According to transition-state theory on r²SCAN+rVV10, the reaction [C2H5S2]* + MoO2Cl2 → Cl* + [C2H5S2]MoO2Cl at a full inhibitor layer of 1,2-ethanedithiol (bound by ethanedithiol + OH* → C2H5S2* + H2O; 2.7 per nm²) on a-Al2O3 (7.2 OH/nm²) (A = 1.11 nm², P = 10 Pa) (remark: not checked against measurements; an unconfirmed saddle; in the adsorbed product the ligand only bridges to the surface; one patch of a glass that a learned potential made; the separated products may be too high; the slab has a lower form; with estimated vibrations) has a lg(r_net / s⁻¹) per site, competing pathways excluded, T = 250 °C of 3.1, a lg(r_net / s⁻¹) per site, competing pathways excluded, T = 400 °C of 2.1 and a lg(r_net / s⁻¹) per site, competing pathways excluded, T = 550 °C of 1.5.